Calculations on Zn2Sc6O [Fm-3m] with HSE06 yield a density of states within about 0.2 eV of the Fermi level of 0.745 states/eV per atom, a shear modulus (Hill average) of 54.82 GPa, a Young's modulus (Hill average) of 133.4 GPa, an elastic constant C11 of 135.9 GPa, an elastic constant C12 of 49.97 GPa and an elastic constant C44 of 64.51 GPa.
Calculations on BaGa2Te4 [P4/nbm, #125] with LDA yield a calculated band gap of 0.18 eV.